First-principles data

diamond cubic Si [Fd3̄m], Sn–Ga complex (Sn_Si–Ga_Si), charge 0, spin 1/2, about C3v symmetry, nucleus: Si with 4 Si at 2.35 to 2.36 Å, 3.87 Å from the atom with the most spin, mean of 3 alike by DFT-HSE06 (remark: probably depends on the cell's size; the isotropic part lacks core polarization) -> ²⁹Si isotropic hf coupling (Axx + Ayy + Azz)/3 -6.25 MHz, anisotropic ²⁹Si hyperfine constant b (A∥ = a + 2b) -4.17 MHz